DFT results

With r2SCAN+rVV10, we obtain for the band of the Hf-Cl stretch of Cl bonded to Hf (the higher in wavenumber of 2 such; one mode per cell) at the reacting site after the step O-HfCl3* + MeOH → O-HfCl2(OMe)* + HCl (earlier: HfCl4 binds at O-H and loses Cl as HCl) on hydroxylated (101) face of α-cristobalite SiO2 with 4.9 OH nm⁻² present as single silanols (cell area 1.6 nm²) (remark: the product may have lower forms) a mean length of the stretching bonds of 2.342 Å and a Cartesian force constant between the bond's two atoms (along the bond) of 13.1 eV/Å².